Crystal, Symmetry, Case, Functional, Remark, Result
Tl2Hg2ZrI6, #12, -, r2SCAN+rVV10, -, Vzz(Hg) 3.71 ×10²¹ V/m²; electric field gradient asymmetry η at the mercury nucleus 0.72; magnitude of e²qQ/h at the Hg site 34.7 MHz; max. NQR freq. (Hg) 18.8 MHz
Ge2TeSe, #160, vacancy on the tellurium sublattice (VTe), hybrid DFT (HSE06), -, (0/−) thermodynamic transition level above the valence band edge 0.01 eV; (0/−) thermodynamic transition level below the conduction band edge 0.44 eV; (−/2−) thermodynamic transition level above the valence band edge 0.04 eV; (−/2−) thermodynamic transition level below the conduction band edge 0.41 eV
LaTe3, Cmcm, electrons, r2SCAN+SOC, "The undoped crystal's own electrons and holes change the coefficient by 10 μV/K or more up to 10²¹ per cm³ at 300 K, up to 10²¹ at 600 K and up to 10²¹ at 900 K, and the second set's often at heavier doping and lower temperature too. Those values hang on the overlap, and on giving electrons and holes the same relaxation time. r2SCAN can close a real gap. HSE06 gives these bands no gap", thermopower at 600 K for a doping level of 1e+21 cm⁻³ -2 uV/K
Na4PbGe2S6, #5, -, DFT (r2SCAN), -, one-dimensional rms displacement of Na atoms at 298 K 0.151 angstrom; one-dimensional rms displacement of Pb atoms at 298 K 0.119 angstrom; one-dimensional rms displacement of Ge atoms at 298 K 0.096 angstrom; one-dimensional rms displacement of S atoms at 298 K 0.116 angstrom
hexagonal Li3P, -, "phosphorus interstitial (P(i)), in the growth that favours it most", r2SCAN with HSE06 band edges, further charges may be stable, defect formation energy at the valence band maximum (q = +2) 1.06 eV
CaGe4O9, C2, "Cl on O's site, site 4c at 0.22 0.67 0.4, in the growth that favours it most", r2SCAN with HSE06 band edges, -, defect formation energy at mid-gap 0.70 eV
HgAuO2, #2, -, DFT (r2SCAN), -, Vzz(Hg) -34.8 ×10²¹ V/m²; electric field gradient asymmetry η at the mercury nucleus 0.10; magnitude of e²qQ/h at the Hg site 326 MHz; max. NQR freq. (Hg) 163 MHz
RbBa2CeBr8, P2/m, -, r2SCAN+U shifted to the HSE06 gap, -, direct absorption onset at α = 1 μm⁻¹ 6.11 eV; calculated onset–gap separation (E_onset − E_gap) 1.27 eV; direct absorption onset at α = 10 μm⁻¹ 7.71 eV; α_dir(589 nm) 0.00 per μm; ideal PCE at 0.5 μm absorber thickness (direct transitions only) 0.0 %
CaRhIrSn2, #129, -, DFT (r2SCAN), -, Vzz(Ir) -7.75 ×10²¹ V/m²; electric field gradient asymmetry η at the iridium nucleus 0.00; magnitude of e²qQ/h at the Ir site 153 MHz; max. NQR freq. (Ir) 76.4 MHz
YWN3, P21/m, "Y on W's site, in equilibrium with the phases into which the crystal would decompose", r2SCAN with HSE06 band edges, -, defect formation energy at the valence band maximum (q = -2) 7.84 eV; defect formation energy at the valence band maximum (q = -3) 9.07 eV
Cr(O2)F2, C2/m, -, r2SCAN+rVV10, -, occupation n_3d per Cr atom 3.9; normalized first moment of the occupied Cr 3d projected density of states about the VBM -2.43 eV; occupation n_2p per O atom 4.1; normalized first moment of the occupied O 2p projected density of states about the VBM -4.71 eV; occupation n_2p per F atom 5.6; normalized first moment of the occupied F 2p projected density of states about the VBM -4.89 eV
CdNpCl6, #12, -, r2SCAN+rVV10, -, geometric thickness of one layer (without vdW radii) 3.61 angstrom
BaGaAsO, #186, -, DFT (r2SCAN), -, polaron-renormalized hole effective mass 0.70 m_e
DyPd2Si2, #139, -, DFT (r2SCAN), -, width of the hyperbolic region 0.00 eV
K2NaIrF6, #87, 193Ir Mössbauer spectrum, DFT (r2SCAN), -, iridium quadrupole splitting Δ 0.14 mm/s; Vzz(Ir) 0.90 ×10²¹ V/m²; electric field gradient asymmetry η at the iridium nucleus 0.00
HgN3, P21/c, -, r2SCAN+rVV10, -, Vzz(Hg) -57.9 ×10²¹ V/m²; electric field gradient asymmetry η at the mercury nucleus 0.12; magnitude of e²qQ/h at the Hg site 541 MHz; max. NQR freq. (Hg) 271 MHz
Y2Cr2O7, #12, -, r2SCAN+SOC, -, m_orb(Cr) for M ∥ [0.46 0.01 1] -0.030 μ_B; m_orb(Cr) for M ∥ [0.05 1 −0.08] -0.030 μ_B
CaCoSi4O10, #68, at 300 K, r2SCAN+U, -, ω at 50% κph accumulation 121 1/cm; ω at 90% κph accumulation 503 1/cm
monoclinic HfO2, P21/c, Nb on Hf's site next to interstitial O, hybrid DFT (HSE06), -, magnetic moment (q = +3) 0 μ_B
Rb5RuO4, P4/nmm, -, r2SCAN+rVV10, -, average QTAIM charge of Rb 0.76 e; average QTAIM charge of Ru 1.36 e; average QTAIM charge of O -1.19 e
Ra2SrOsO6, I4/m, -, DFT (r2SCAN), "With all its spins parallel, the crystal lies 7.4 meV per spin above this order in r2SCAN, which is far more than in the model. So its spins don't follow the model, and none of these values can be relied on", Curie–Weiss temperature 30 K
Fe13Pt3, Amm2, -, r2SCAN+SOC, -, magnetocrystalline anisotropy energy per unit volume 1.08 MJ/m³; MAE 0.11 meV per magnetic atom; anisotropy field 1.2 T; hardness parameter κ 0.53; theoretical (BH)_max 975 kJ/m³
P63mc InN(0001)A on P63mc CdS(10-10), -, -, r2SCAN+rVV10, -, interface dipole -1.17 eV
ZrSiO4, I41/amd, F on O's site next to F on O's site, hybrid DFT (HSE06), the host may rearrange around F_O–F_O(-1), magnetic moment (q = -1) 1 μ_B